Simulation summary

rhombohedral Na₄BaTe₃ (R3̄m) by r²SCAN+rVV10 => mass density 3.70 g/cc, formation energy ΔEcp relative to the most competing phases 4 meV atom⁻¹, E_coh 3.14 eV per atom
monoclinic WMo₂MnC₂ (Pc) by DFT (r2SCAN) => mass density 10.43 g/cc, E_coh 6.35 eV per atom, Fermi-level density of states 0.411 per eV per atom
Ti5NiSb2 (I4/mcm) by DFT (PBEsol) => mass density 6.74 g/cc, formation energy ΔEcp relative to the most competing phases 10 meV atom⁻¹, Fermi-level density of states 1.46 per eV per atom
orthorhombic YZrSbO₆ (Pca2₁), NM calculation by DFT (r2SCAN) => mass density 5.84 g/cc, E_coh 6.17 eV per atom
trigonal FeCo₂Be₂Si (P3̄m1) by DFT (r2SCAN) => mass density 6.55 g/cc, formation energy ΔEcp relative to the most competing phases 90 meV atom⁻¹, E_coh 4.70 eV per atom, Fermi-level density of states 0.34 per eV per atom
orthorhombic AlTiTaN₄ (Pnma) by DFT (r2SCAN) => mass density 7.69 g/cc, formation energy ΔEcp relative to the most competing phases 217 meV atom⁻¹, E_coh 6.36 eV per atom, Fermi-level density of states 0.02 per eV per atom
monoclinic Zn₂Sc₂O₅ (P2₁) by DFT (r2SCAN) => mass density 4.70 g/cc, formation energy ΔEcp relative to the most competing phases 46 meV atom⁻¹, E_coh 5.62 eV per atom
monoclinic Ta₂Se₃ (P2₁/m) by r²SCAN+rVV10 => mass density 9.97 g/cc, E_coh 5.83 eV per atom, Fermi-level density of states 0.376 per eV per atom [measured: density 10.04 g/cm³ (Mo2S3 type, X-ray density, X-ray diffraction)]
hexagonal RbBa₅Fe₅WO₁₆ (P6₃mc) by DFT (r2SCAN) => mass density 5.94 g/cc, E_coh 5.51 eV per atom
rhombohedral YRh(BO₃)₂ (R3̄) by DFT (r2SCAN) => mass density 4.93 g/cc, formation energy ΔEcp relative to the most competing phases 32 meV atom⁻¹, E_coh 6.43 eV per atom
monoclinic Cu₄I₃Br (Pm) by DFT (r2SCAN) => mass density 5.56 g/cc, formation energy ΔEcp relative to the most competing phases 24 meV atom⁻¹, E_coh 2.81 eV per atom
Ni5SbSe2 (I4/mmm) by DFT (r2SCAN) => mass density 7.52 g/cc, formation energy ΔEcp relative to the most competing phases -8 meV atom⁻¹, E_coh 4.11 eV per atom, Fermi-level density of states 0.63 per eV per atom